First-principles data

a shorted capacitor of wurtzite Ga0.67Sc0.33N (0001) between Al-ended RhAl(001) electrodes (8 cation planes thick, ordered alloy with zigzag chains of the rarer cation, CsCl-type RhAl strained to fit the film, abrupt single-domain model, at the interface that the polarization points away from) was studied in r²SCAN+rVV10 (remark: not checked against measurements), where its areal density of N(film)–Al(electrode) contacts equals 10.6 per nm², its d_min(N_film–Al_electrode) equals 1.88 angstrom, its average N(film)–Al(electrode) contact distance equals 1.93 angstrom, its areal density of Ga(film)–Al(electrode) contacts equals 4.7 per nm², its d_min(Ga_film–Al_electrode) equals 2.87 angstrom and its average Ga(film)–Al(electrode) contact distance equals 2.89 angstrom.